First-principles data

[SevenNet-0+D3(BJ) (machine-learned potential)] La2 S9 Sc1 Y3 [P3m1, No. 156]: ΔHf = -2.14 eV atom⁻¹
[r2SCAN+rVV10] O6 Sn1 Sr2 Zr1 [P21/c, No. 14] (remark: doubtful: it includes the strain energy of another functional's geometry): ΔHf = -3.18 eV atom⁻¹